DFT results

formula; symmetry; case; functional; computed energy band gap [eV]; measured
triclinic GaAlIn4P2Sb4; P1; -; DFT-HSE06; 0.77; -
tetragonal Pd2PtMg; P4/mmm; biaxially strained by -1% in the (001) plane; DFT-r2SCAN; 0.00; -
orthorhombic Ir2TaTi3; Cmmm; -; BLYP; 0.00; -
monoclinic ordered Ba2Si0.5Ge0.5S2Se2; Pm; uniaxially strained by +0.75% along [010]; DFT-PBEsol; 2.04; -
Zr2SnPtS8; P3m1; -; r2SCAN0; 2.17; -
CuAl2Se3I; Cm; -; DFT-PBEsol; 1.11; -
V2CP MAX phase; P63/mmc; -; DFT-HSE06; 0.00; -
chalcopyrite InCuTe2; -; -1.5% biaxial (110) strain at constant perpendicular cell length; DFT-HSE06; 1.09; unstrained InCuTe2 (chalcopyrite, I-42d): band gap 0.95 eV (298 K)